Computed values

| Crystal | Space group | System | Theory | Remark | Result |
|---|---|---|---|---|---|
| gas-phase reaction SiH3OCH(CH3)2 → SiH3OCHCH3 + CH3 | - | - | a collision-limit estimate on r2SCAN-D4//PBE0-D3(BJ) with Lindemann falloff | not checked against measurements | upper bound on the rate constant as log10(k/s⁻¹), 300 °C, 100 Pa N2 -10.4 |
| Cu | Fm-3m | under a constant hydrostatic tension of 2 GPa, in tension along [100], other stresses relaxed, stress and strain counted from the hydrostatic state | DFT (r2SCAN) | past the first instability in r2SCAN | strain enthalpy at 25.6% tensile strain 211.6 meV per atom; strain enthalpy at 26.2% tensile strain 221.1 meV per atom; strain enthalpy at 27.5% tensile strain 240.2 meV per atom; strain enthalpy at 30% tensile strain 279.5 meV per atom; strain enthalpy at 32.5% tensile strain 319.8 meV per atom; strain enthalpy at 35% tensile strain 360.5 meV per atom |